According to r2SCAN meta-GGA, a free-standing wire, 0.75 nm across and running along [100], of tetragonal Al3Os2 (I4/mmm) (10-atom Al6Os4 repeat unit) (remark: magnetic here, unlike the bulk, perhaps spuriously) has a mean change in bond length on relaxing from the ideal cut of -1.9 % and a largest distance between nuclei across the wire of 6.5 Å.
At the r2SCAN meta-GGA level, a free-standing wire, 1.02 nm across and running along [0001], of trigonal tantalum heminitride (P-3m1) (30-atom Ta20N10 repeat unit) (remark: magnetic here, unlike the bulk, perhaps spuriously) shows a mean change in bond length on relaxing from the ideal cut of -2.1 % and a largest distance between nuclei across the wire of 9.5 Å.
According to r2SCAN meta-GGA, a free-standing wire, 1 nm across and running along [0001], of hexagonal rhenium (P63/mmc) (24 atoms per unit cell) has a mean change in bond length on relaxing from the ideal cut of -1.9 % and a largest distance between nuclei across the wire of 8.1 Å.
According to r2SCAN meta-GGA, a free-standing wire, 0.62 nm across and running along [100], of cubic hafnium mononitride (Fm-3m) (12-atom Hf6N6 repeat unit) has a mean change in bond length on relaxing from the ideal cut of -1.7 % and a largest distance between nuclei across the wire of 4.9 Å.
At the r2SCAN meta-GGA level, a free-standing wire, 0.59 nm across and running along [0001], of trigonal Al3Ni2 (P-3m1) (10-atom Al6Ni4 repeat unit) shows a mean change in bond length on relaxing from the ideal cut of -1.6 % and a largest distance between nuclei across the wire of 4.5 Å.